- 4H polytype of SiC containing 10^19.7 Al dopant atoms/cm³ after growth at 1800 °C with anion share 0.8: VASP (PBEsol) log10 of the holes per cm³ 18.98, acceptor level 0.160 eV, supersaturation -0.518 eV
- WS2, doped with 10^20.7 cm⁻³ Nb, grown at 700 °C with anion share 0.7: VASP (PBEsol) log10 of the holes per cm³ 20.70, supersaturation 0.0595 eV